DFT results

a collision-limit estimate on PBE0-D3(BJ) predicts that the gas-phase reaction Si(allyl)F3 → SiF3 + allyl (remark: not checked against measurements) has a log10 k∞ (s⁻¹), upper bound, 200 °C of -18.1, a log10 k∞ (s⁻¹), upper bound, 300 °C of -11.7 and a log10 k∞ (s⁻¹), upper bound, 400 °C of -7.2. a collision-limit estimate on ωB97M-V//PBE0-D3(BJ) predicts that the gas-phase reaction TiF4(OMe2) → TiF4 + Me2O (remark: not checked against measurements) has a log10 k∞ (s⁻¹), upper bound, 200 °C of 10.7, a log10 k∞ (s⁻¹), upper bound, 300 °C of 11.8 and a log10 k∞ (s⁻¹), upper bound, 400 °C of 12.6. a collision-limit estimate on r2SCAN-D4//PBE0-D3(BJ) gives the gas-phase reaction Mo(CO)5(OH2) → Mo(CO)4(OH2) + CO (remark: not checked against measurements) a log10 k∞ (s⁻¹), upper bound, 200 °C of 0.6, a log10 k∞ (s⁻¹), upper bound, 300 °C of 3.5 and a log10 k∞ (s⁻¹), upper bound, 400 °C of 5.6. a collision-limit estimate on CCSD(T)//PBE0-D3(BJ) predicts that the gas-phase reaction SiMe3(GeH3) → SiMe3 + GeH3 (remark: not checked against measurements) has a log10 k∞ (s⁻¹), upper bound, 200 °C of -16.7, a log10 k∞ (s⁻¹), upper bound, 300 °C of -10.6 and a log10 k∞ (s⁻¹), upper bound, 400 °C of -6.3. a collision-limit estimate on PBE0-D3(BJ) gives the gas-phase reaction AlMe2(OH) → AlMe2 + OH (remark: not checked against measurements) a log10 k∞ (s⁻¹), upper bound, 200 °C of -40.1, a log10 k∞ (s⁻¹), upper bound, 300 °C of -30.1 and a log10 k∞ (s⁻¹), upper bound, 400 °C of -23.0. a collision-limit estimate on CCSD(T)//PBE0-D3(BJ) predicts that the gas-phase reaction TaO(OH)3 → TaO(OH)2 + OH (remark: not checked against measurements) has a log10 k∞ (s⁻¹), upper bound, 200 °C of -39.6, a log10 k∞ (s⁻¹), upper bound, 300 °C of -29.5 and a log10 k∞ (s⁻¹), upper bound, 400 °C of -22.4. a collision-limit estimate on PBE0-D3(BJ) predicts that the gas-phase reaction Ni(C2Me2)(CO)3 → Ni(C2Me2)(CO)2 + CO (C2Me2: 2-butyne) (remark: not checked against measurements) has a log10 k∞ (s⁻¹), upper bound, 200 °C of 12.2 and a log10 k∞ (s⁻¹), upper bound, 300 °C of 13.0. a collision-limit estimate on r2SCAN-D4//PBE0-D3(BJ) gives the gas-phase reaction CrI → Cr + I (remark: not checked against measurements) a log10 k∞ (s⁻¹), upper bound, 200 °C of -13.2, a log10 k∞ (s⁻¹), upper bound, 300 °C of -8.4 and a log10 k∞ (s⁻¹), upper bound, 400 °C of -5.1. a collision-limit estimate on PBE0-D3(BJ) predicts that the gas-phase reaction GeMe3(NEt2) → GeMe3 + NEt2 (remark: not checked against measurements) has a log10 k∞ (s⁻¹), upper bound, 200 °C of -12.8, a log10 k∞ (s⁻¹), upper bound, 300 °C of -7.2 and a log10 k∞ (s⁻¹), upper bound, 400 °C of -3.2. a collision-limit estimate on PBE0-D3(BJ) gives the gas-phase reaction Ti(OEt)4 → Ti(OEt)3 + OEt (remark: not checked against measurements) a log10 k∞ (s⁻¹), upper bound, 200 °C of -20.3, a log10 k∞ (s⁻¹), upper bound, 300 °C of -13.0 and a log10 k∞ (s⁻¹), upper bound, 400 °C of -7.9. a collision-limit estimate on PBE0-D3(BJ) predicts that the gas-phase reaction Ga(mmp)3 → Ga(mmp)2 + mmp (mmp: 1-methoxy-2-methyl-2-propoxo) (remark: not checked against measurements) has a log10 k∞ (s⁻¹), upper bound, 200 °C of -20.2, a log10 k∞ (s⁻¹), upper bound, 300 °C of -12.8 and a log10 k∞ (s⁻¹), upper bound, 400 °C of -7.7. a collision-limit estimate on r2SCAN-D4//PBE0-D3(BJ) predicts that the gas-phase reaction MgCp(vinyl) → MgCp + vinyl (remark: not checked against measurements) has a log10 k∞ (s⁻¹), upper bound, 200 °C of -12.6, a log10 k∞ (s⁻¹), upper bound, 300 °C of -7.3 and a log10 k∞ (s⁻¹), upper bound, 400 °C of -3.6. a collision-limit estimate on ωB97M(2)//PBE0-D3(BJ) gives the gas-phase reaction ZnClI → ZnI + Cl (remark: not checked against measurements) a log10 k∞ (s⁻¹), upper bound, 200 °C of -29.8, a log10 k∞ (s⁻¹), upper bound, 300 °C of -21.7 and a log10 k∞ (s⁻¹), upper bound, 400 °C of -16.0. a collision-limit estimate on r2SCAN-D4//PBE0-D3(BJ) predicts that the gas-phase reaction WF5(OSiMe3) → WF5 + OSiMe3 (remark: not checked against measurements) has a log10 k∞ (s⁻¹), upper bound, 200 °C of -31.6, a log10 k∞ (s⁻¹), upper bound, 300 °C of -22.7 and a log10 k∞ (s⁻¹), upper bound, 400 °C of -16.4. a collision-limit estimate on ωB97M(2)//PBE0-D3(BJ) gives the gas-phase reaction Hf(OMe)4(NH3) → Hf(OMe)4 + NH3 (remark: not checked against measurements) a log10 k∞ (s⁻¹), upper bound, 200 °C of 9.9, a log10 k∞ (s⁻¹), upper bound, 300 °C of 10.9 and a log10 k∞ (s⁻¹), upper bound, 400 °C of 11.7. a collision-limit estimate on ωB97M-V//PBE0-D3(BJ) gives the gas-phase reaction Ir(iPr-amd)(CO)2 → Ir(CO)2 + iPr-amd (iPr-amd: N,N'-diisopropylacetamidinato) (remark: not checked against measurements; unsure, as CCSD(T) disagrees; spin-orbit coupling is treated only roughly) a log10 k∞ (s⁻¹), upper bound, 200 °C of -26.1, a log10 k∞ (s⁻¹), upper bound, 300 °C of -18.1 and a log10 k∞ (s⁻¹), upper bound, 400 °C of -12.5.